* Sb1 Sr2 in P4/nmm: r²SCAN density 4.40 g/cm³, energy above competing phases 65 meV/atom, cohesive energy 3.06 eV/atom